First-principles data

Mo$_2$Nb$_9$C$_9$ in P-1, triclinic by DFT (r2SCAN) -> shear modulus G 164 GPa, elastic modulus 401 GPa